formula & symmetry & case & method & remark & result \\
\hline
amorphous Ru45Ta30C25 & - & melt-quenched, atoms at rest & LDA + Kubo-Greenwood on PBEsol geometries & the same calculation in r2SCAN missed its lab check on glasses; a learned potential made the glass & residual resistivity 173 micro-ohm cm \\
zirconium nitride & Fm-3m, no. 225 & randomly distributed O_N substitutional defects, mean over directions with stationary atoms, defect-to-lattice-site ratio 5.8:100, or 12% of the nitrogen positions & PBEsol + Kubo-Greenwood & not checked against measurements & residual resistivity ρ0 12.7 micro-ohm cm; ratio of residual resistivity ρ0 to defect content 2.2 μΩ cm per % of sites \\
non-crystalline RhSi & - & rapidly cooled from the melt, vibrations excluded & LDA + Kubo-Greenwood on PBEsol geometries & the same calculation in r2SCAN missed its lab check on glasses; the true value may be far higher, owing to localization; not fully relaxed; a learned potential made the glass & residual resistivity 309 micro-ohm cm \\
zirconium trialuminide & I4/mmm, no. 139 & randomly distributed Zr_Al substitutional defects, D0₂₃-type, 12.0 in every 100 lattice sites, corresponding to 16% of the aluminum sites, no phonons, directionally averaged & LDA + Kubo-Greenwood on PBEsol geometries & not checked against measurements & residual resistivity ρ0 160 micro-ohm cm; ratio of residual resistivity ρ0 to defect content 13 μΩ cm per % of sites \\
copper dialuminide & I4/mcm, no. 140 & N atoms randomly occupying interstitial sites, mean over directions with stationary atoms, 6.2 defects for every 100 sites of the host lattice & LDA + Kubo-Greenwood on PBEsol geometries & not checked against measurements & residual resistivity ρ0 51.7 micro-ohm cm; ratio of residual resistivity ρ0 to defect content 8.4 μΩ cm per % of sites \\
Al3Li & Pm-3m & randomly placed Li vacancies, 5.8 per 100 lattice sites, or 23% of the Li sites, atoms at rest, averaged over directions & r2SCAN + Kubo-Greenwood on PBEsol geometries & not checked against measurements; the extrapolation to zero broadening is over 20% unsure & residual resistivity ρ0 1.3 micro-ohm cm; ratio of residual resistivity ρ0 to defect content 0.23 μΩ cm per % of sites \\
amorphous Ta45Al30C25 & - & melt-quenched, atoms at rest & r2SCAN + Kubo-Greenwood on PBEsol geometries & this method missed its lab check on glasses; some light atoms bonded to each other; a learned potential made the glass & residual resistivity 209 micro-ohm cm \\
AlRe2 & I4/mmm, no. 139 & antisite mixing between the sublattices, long-range order parameter S = -0.01, with 1 fully ordered and 0 fully disordered, static lattice, directionally averaged & r2SCAN + Kubo-Greenwood on PBEsol geometries & not checked against measurements; a cell changed shape, which a film might not allow & residual resistivity ρ0 188 micro-ohm cm \\
titanium carbide & Fm-3m, no. 225 & vacancies created by randomly removing Ti atoms, mean over directions with stationary atoms, defect-to-lattice-site ratio 5.8:100, or 12% of the titanium positions & PBEsol + Kubo-Greenwood & not checked against measurements; many defects may have changed form on relaxing; some light atoms bonded to each other & residual resistivity ρ0 147 micro-ohm cm; ratio of residual resistivity ρ0 to defect content 25 μΩ cm per % of sites \\
TiAl & P4/mmm & randomly placed Al atoms on Ti sites, 11.8 per 100 lattice sites, or 24% of the Ti sites, atoms at rest, averaged over directions & LDA + Kubo-Greenwood on PBEsol geometries & not checked against measurements & residual resistivity ρ0 112 micro-ohm cm; ratio of residual resistivity ρ0 to defect content 9.5 μΩ cm per % of sites \\
WSi2 & I4/mmm & randomly placed interstitial H atoms, 3.2 per 100 lattice sites, atoms at rest, averaged over directions & LDA + Kubo-Greenwood on PBEsol geometries & not checked against measurements; over 15% unsure, as the sampled cells differ; the extrapolation to zero broadening is over 20% unsure; the cells have too few levels near the Fermi level for a sure extrapolation; may be somewhat high, as the method gives the perfect crystal a resistivity too; the host has few or slow carriers, so it may be off severalfold & residual resistivity ρ0 5.2 micro-ohm cm; ratio of residual resistivity ρ0 to defect content 1.6 μΩ cm per % of sites \\
W2N & I41/amd & randomly placed H atoms on N sites, 3.1 per 100 lattice sites, or 9% of the N sites, atoms at rest, averaged over directions & LDA + Kubo-Greenwood on PBEsol geometries & not checked against measurements & residual resistivity ρ0 34.3 micro-ohm cm; ratio of residual resistivity ρ0 to defect content 11 μΩ cm per % of sites \\
tungsten carbide & P-6m2, no. 187 & vacancies created by randomly removing W atoms, mean over directions with stationary atoms, defect-to-lattice-site ratio 11.8:100, or 24% of the tungsten positions & PBEsol + Kubo-Greenwood & not checked against measurements; some light atoms bonded to each other; not fully relaxed & residual resistivity ρ0 273 micro-ohm cm; ratio of residual resistivity ρ0 to defect content 23 μΩ cm per % of sites \\
AlIr & Pm-3m, no. 221 & O atoms randomly occupying interstitial sites, mean over directions with stationary atoms, 11.8 defects for every 100 sites of the host lattice & LDA + Kubo-Greenwood on PBEsol geometries & not checked against measurements; spin-orbit coupling, which is left out, would probably raise it; a cell changed shape, which a film might not allow; not fully relaxed & residual resistivity ρ0 221 micro-ohm cm; ratio of residual resistivity ρ0 to defect content 19 μΩ cm per % of sites \\
NiSi & Pnma & randomly placed interstitial C atoms, 3.1 per 100 lattice sites, begun on the site that a learned potential chose, atoms at rest, averaged over directions & r2SCAN + Kubo-Greenwood on PBEsol geometries & not checked against measurements; the interstitials may not be on their most stable site; another site could change it twofold or more; many defects may have changed form on relaxing & residual resistivity ρ0 82.5 micro-ohm cm; ratio of residual resistivity ρ0 to defect content 26 μΩ cm per % of sites \\
zirconium disilicide & Cmcm, no. 63 & vacancies created by randomly removing Zr atoms, mean over directions with stationary atoms, defect-to-lattice-site ratio 5.9:100, or 18% of the zirconium positions & PBEsol + Kubo-Greenwood & not checked against measurements & residual resistivity ρ0 146 micro-ohm cm; ratio of residual resistivity ρ0 to defect content 25 μΩ cm per % of sites \\
scandium trialuminide & Pm-3m, no. 221 & randomly distributed Al_Sc substitutional defects, mean over directions with stationary atoms, defect-to-lattice-site ratio 12.0:100, or 48% of the scandium positions & PBEsol + Kubo-Greenwood & not checked against measurements & residual resistivity ρ0 42.6 micro-ohm cm; ratio of residual resistivity ρ0 to defect content 3.5 μΩ cm per % of sites \\
ScAl2 & Fd-3m, no. 227 & antisite mixing between the sublattices, long-range order parameter S = 0.76, with 1 fully ordered and 0 fully disordered, static lattice, directionally averaged & r2SCAN + Kubo-Greenwood on PBEsol geometries & not checked against measurements & residual resistivity ρ0 123 micro-ohm cm \\
non-crystalline Al4Ca & - & rapidly cooled from the melt, vibrations excluded & PBEsol + Kubo-Greenwood & the same calculation in r2SCAN missed its lab check on glasses; a learned potential made the glass & residual resistivity 92.3 micro-ohm cm \\
OsSi & Pm-3m & randomly placed Os vacancies, 6.1 per 100 lattice sites, or 12% of the Os sites, atoms at rest, averaged over directions & PBEsol + Kubo-Greenwood & not checked against measurements; spin-orbit coupling, which is left out, would probably raise it & residual resistivity ρ0 35.4 micro-ohm cm; ratio of residual resistivity ρ0 to defect content 5.8 μΩ cm per % of sites \\
ruthenium aluminide & Pm-3m, no. 221 & antisite mixing between the sublattices, long-range order parameter S = 0.91, with 1 fully ordered and 0 fully disordered, static lattice, directionally averaged & PBEsol + Kubo-Greenwood & not checked against measurements; run without spin, though such a defect may be magnetic & residual resistivity ρ0 48.7 micro-ohm cm \\
tantalum nitride & P-6m2, no. 187 & randomly distributed Cl_N substitutional defects, mean over directions with stationary atoms, defect-to-lattice-site ratio 11.8:100, or 24% of the nitrogen positions & PBEsol + Kubo-Greenwood & not checked against measurements; over 15% unsure, as the sampled cells differ; unreliable and perhaps mostly an artifact, as the method gives even the perfect crystal a sizable resistivity; the host has few or slow carriers, so it may be off severalfold; the lattice partly rebuilt itself on relaxing; a cell changed shape, which a film might not allow; not fully relaxed & residual resistivity ρ0 216 micro-ohm cm; ratio of residual resistivity ρ0 to defect content 18 μΩ cm per % of sites \\
vanadium disilicide & P6222, no. 180 & vacancies created by randomly removing Si atoms, mean over directions with stationary atoms, defect-to-lattice-site ratio 5.8:100, or 9% of the silicon positions & r2SCAN + Kubo-Greenwood on PBEsol geometries & not checked against measurements; the host has few or slow carriers, so it may be off severalfold & residual resistivity ρ0 169 micro-ohm cm; ratio of residual resistivity ρ0 to defect content 29 μΩ cm per % of sites \\
non-crystalline TiN & - & rapidly cooled from the melt, vibrations excluded & PBEsol + Kubo-Greenwood & the same calculation in r2SCAN missed its lab check on glasses; one sample is partly crystalline; a learned potential made the glass & residual resistivity 240 micro-ohm cm \\